Computed values

crystal & case & functional & remark & result \\
\hline
rearranged form of amorphous Si3N4 with NH2 and NH & one impact of a neutral 25 eV H atom, incident along the normal, on a line that passes 1.12 Å from N 4.2 Å below the top and 0.41 Å from Si 5.2 Å below the top, slab at 0 K, depths below the host's highest atom, negative above it & r2SCAN molecular dynamics & one trajectory, not a mean; a learned potential made the glass & distance from the projectile to its nearest atom (at 5.6 fs) 1.73 Å; distance from the projectile to its nearest atom (at 6.5 fs) 1.32 Å; distance from the projectile to its nearest atom (at 8.5 fs) 0.78 Å; distance from the projectile to its nearest atom (at 13.1 fs) 0.86 Å; distance from the projectile to its nearest atom (at 20 fs) 1.53 Å; distance from the projectile to its nearest atom (at 26.2 fs) 1.14 Å \\
p(2×1)-O/Mo(110) with O at 0.5 ML in 3-fold hollow sites & one impact of a neutral 15 eV Ar atom, incident along the normal, on a line that passes 0.97 Å from Mo 0.1 Å below the top and 1.70 Å from Mo at the top, slab at 0 K, depths below the host's highest atom, negative above it & r2SCAN molecular dynamics & one trajectory, not a mean & distance from the projectile to its nearest atom (at 52.7 fs) 2.08 Å; distance from the projectile to its nearest atom (at 67.5 fs) 2.63 Å; distance from the projectile to its nearest atom (at 81 fs) 2.87 Å; distance from the projectile to its nearest atom (at 94.1 fs) 3.23 Å; distance from the projectile to its nearest atom (at 107 fs) 3.62 Å; distance from the projectile to its nearest atom (at 119.9 fs) 4.04 Å \\
a-SiO$_{2}$ bearing 4.1 Si–CH$_{3}$ groups per nm² & one impact of a neutral 15 eV Ar atom, incident along the normal, aimed at a point 0.1 Å from the middle of the widest gap between the top atoms, on a line that passes 1.83 Å from O 1.7 Å below the top and 1.53 Å from O 2.5 Å below the top, slab at 0 K, depths below the host's highest atom, negative above it & r2SCAN molecular dynamics & one trajectory, not a mean; a learned potential made the glass & distance from the projectile to its nearest atom (at 1.3 fs) 3.36 Å; distance from the projectile to its nearest atom (at 8.8 fs) 2.95 Å; distance from the projectile to its nearest atom (at 16.3 fs) 2.64 Å; distance from the projectile to its nearest atom (at 23.8 fs) 2.44 Å; distance from the projectile to its nearest atom (at 32.8 fs) 2.16 Å; distance from the projectile to its nearest atom (at 41.8 fs) 2.14 Å \\